Calculated properties

AlNi3Pt4 [I4/mmm, no. 139]; PET-OMat-S (machine-learned potential); E_form -0.38 eV atom⁻¹
ordered Mg0.25Cd0.5Hg0.25S [P3m1, no. 156]; DFT-r2SCAN; E_form -0.88 eV atom⁻¹
Ga7N2P5 [R3m, no. 160]; SevenNet-l3i5 (machine-learned potential); E_form -0.26 eV atom⁻¹
KS [P63/mmc, no. 194]; DFT-PBEsol; E_form -0.95 eV atom⁻¹; vs observed: K2S2 (P-62m): formation enthalpy = -432.2 kJ/mol (298 K)